When the (0 0 1) marcasite FeTe2 surface (Pnnm, No. 58) (3.8-Å-thick slab) is calculated with DFT-PBEsol (remark: doubtful), the mean distance to the nearest neighbour is 2.379 Å, the distance between the film's outermost nuclei is 2.545 Å and the shortest distance between two atoms is 2.379 Å. When neutral lithium in an interstitial position (Li(i)) in GeC7 (P-43m, No. 215) (Ge-rich case, periodic cell with 32 atoms) is calculated with DFT (LDA) (remark: doubtful), the formation energy is 5.52 eV. We ran DFT-r2SCAN on Pt2Ni2Cd3Sn3 (Pm, No. 6) and found that its calculated band gap is 0.00 eV. We ran DFT-PBEsol on the (1 0 0) FeCoPt surface (Imm2, No. 44) (6.6-Å-thick slab) and found that its mean distance to the nearest neighbour is 2.450 Å, its distance between the film's outermost nuclei is 5.172 Å and its shortest distance between two atoms is 2.383 Å. We ran HSE06@PBE on neutral interstitial sulfur (S(i)) in orthorhombic InS (Pnnm, No. 58) (32-atom supercell) (remark: doubtful: the k-points may have missed a band edge, or a crossing of bands) and found that its calculated widest gap near the Fermi level is 1.939 eV and its calculated gap between filled and empty levels is 1.939 eV. When undoped InS (orthorhombic, Pnnm) is measured, the band gap is 2.07 eV (4.2 K). We ran DFT-PBEsol on gallium at the germanium position (GaGe) (site 3 of 5) in ordered Ge0.3125Si0.6875 (Pm, No. 6) (1 out of 10) and found that its calculated gap between filled and empty levels is 0.000 eV. When a (10-10)-oriented film of In2BiTe3 (t_film ≈ 8 Å, surface ∥ parent {211}_cubic, outermost In → Ga) is calculated with DFT-PBEsol, the mean distance to the nearest neighbour is 2.926 Å, the height between the outermost atoms is 6.114 Å and the distance from a replaced site to the nearest atom of the rest of the film is 2.857 Å. When the (11-20) Ga2AlPAs2 surface (P3m1, No. 156) (5.9-Å-thick slab) is calculated with PBE+D3(BJ), the calculated smallest direct gap is 0.526 eV.